At the r²SCAN level, Ca₄LaO(BO₃)₃ (Cm) shows a magnetic moment of 0.00 μB per atom.
At the r²SCAN level, CaMnGe (P4/nmm) shows a magnetic moment of 0.00 μB per atom.
At the r2SCAN+rVV10 level, Sr₃Mn₂O₅(OH)₂ (C2) shows a magnetic moment of 0.00 μB per atom.
According to r²SCAN, SiBPO₆ (P2₁2₁2₁) has a magnetic moment of 0.00 μB per atom.
At the r2SCAN+U level, MnFe₂O₄ (I4̄) shows a magnetic moment of 0.71 μB per atom. Experiment gives MnFe2O4 (Fd-3m) a saturation moment per atom of 0.714 μB (extrapolated to 0 K).
At the GGA-PBE level, LaRh₂Ge₂ (I4/mmm) shows a magnetic moment of 0.00 μB per atom.
At the HSE level, InTa₃O₉ (C2) shows a magnetic moment of 0.00 μB per atom.
At the r²SCAN level, ZnIn₂Se₄ (I4̄) shows a magnetic moment of 0.00 μB per atom.
According to r2SCAN+rVV10, Cs3W2I9 (R3m) has a magnetic moment of 0.43 μB per atom.
According to r2SCAN+rVV10, KNa2Cl7 (I4/mmm) has a magnetic moment of 0.00 μB per atom.
According to HSE, K₂BaO₂ (P4₂/nmc) has a magnetic moment of 0.00 μB per atom.
According to r²SCAN, LiLa₂RuO₆ (R3̄) has a magnetic moment of 0.00 μB per atom.
According to r²SCAN, Co₂NiGe (Cmcm) has a magnetic moment of 0.00 μB per atom.
According to r²SCAN, Li4Al3H13 (I-43m) has a magnetic moment of 0.00 μB per atom.
According to r2SCAN+U, Fe₂Ti₂O₇ (Cm) has a magnetic moment of 0.00 μB per atom.
According to r²SCAN, Cd₄Ni₃Co₂Se₉ (C2) has a magnetic moment of 0.00 μB per atom.
According to r²SCAN, BaCu₂O₂ (Pna2₁) has a magnetic moment of 0.00 μB per atom.
At the r2SCAN+rVV10 level, Cs₂Te₃ (Cmc2₁) shows a magnetic moment of 0.00 μB per atom.
At the GGA-PBE level, Re₂B₃ (R3̄m) shows a magnetic moment of 0.00 μB per atom.
At the GGA-PBE level, Ba₂NBr (R3̄m) shows a magnetic moment of 0.00 μB per atom.
According to r2SCAN+rVV10, BeF₂ (I4̄3m) has a magnetic moment of 0.00 μB per atom.
According to GGA-PBE, Na₂WO₄ (Fddd) has a magnetic moment of 0.00 μB per atom.
According to r2SCAN+rVV10, BiO2 (C2/c) has a magnetic moment of 0.00 μB per atom.
At the r2SCAN+D4 level, Ag2S (Cmcm) shows a magnetic moment of 0.00 μB per atom.
At the r2SCAN+rVV10 level, KRh2SiP (Pnma) shows a magnetic moment of 0.00 μB per atom.
According to r²SCAN, Ag₂CdFe₂S₅ (Cmc2₁) has a magnetic moment of 0.00 μB per atom.
At the r2SCAN+D4 level, CH₄O₂Se (P1̄) shows a magnetic moment of 0.00 μB per atom.
At the r2SCAN+rVV10 level, NaMn₂CrO₆ (P6₃/mcm) (remark: the magnetic order is undecided) shows a magnetic moment of 0.00 μB per atom.
According to r2SCAN+rVV10, Th₃Pt₃As₄ (Imm2) has a magnetic moment of 0.00 μB per atom.
According to GGA-PBE, Cs₂PbTe₂ (Cmc2₁) has a magnetic moment of 0.00 μB per atom.
At the GGA-PBE level, Th2SbN2 (Cmce) shows a magnetic moment of 0.00 μB per atom.
At the r2SCAN+rVV10 level, LuHBr₂ (R3m) shows a magnetic moment of 0.00 μB per atom.